Calculated properties

amorphous Ga-Zn oxide (Ga:Zn = 5:1), O atom (bonded to 3 Ga at 1.83 to 1.95 Å) (the 3rd highest in coupling of 3 such), defect-free, quenched sample 4 / r²SCAN with semicore states (remark: such values missed their lab check; a learned potential made the glass) / quadrupole coupling C_Q of ¹⁷O 4.01 MHz